First-principles data

H-terminated Si(111), reaction GaCl3(g) + H* → GaCl2* + HCl(g) (exchange with a surface group; the two bonds swap partners) at a surface Si atom, 1.15 nm² cell
functional: ωB97M-V//r²SCAN+rVV10
remark: not checked against measurements
pre-reaction adsorption energy, negative when bound: -0.54 eV
E(separated products) − E(separated reactants): 0.20 eV
reaction energy to the adsorbed product state, referenced to the separated reactants, before desorption: -0.08 eV
desorption energy of the gaseous product: 0.28 eV

a-SiO₂ surface, OH coverage 4.1 nm⁻², etch step (*O)3SiF + HCl(g) → (*O)2SiClF + *OH (HCl breaking the Si-O back bond), at a site where one Si atom starts bonded to F at 1.58, O at 1.60, O at 1.61, O at 1.63 Å, 1.45 nm² cell
functional: HSE06-D3(BJ)//r²SCAN+rVV10
remark: not checked against measurements; one patch of a glass that a learned potential made; one site of one small amorphous model; the reference surface relaxed to a lower form; the surface is metastable, as it has a lower form
binding energy of the reactant on the surface before reaction (negative if bound): -0.33 eV
ΔE from the separated reactants to the product: -0.73 eV

clean 2×1 surface of pseudomorphic Si₀.₅Ge₀.₅(001) with the Si in-plane lattice parameter (in-plane strain −2.0%), reaction SiH2Cl2(g) → SiHCl2* + H* (dissociative adsorption) at the two atoms of one dimer (bare Ge and bare Ge), 2.36 nm² cell
functional: rev-vdW-DF2//r²SCAN+rVV10
remark: not checked against measurements; one random arrangement of the alloy
pre-reaction adsorption energy, negative when bound: -0.35 eV
ΔE_rxn from the separated reactants to the product: -1.31 eV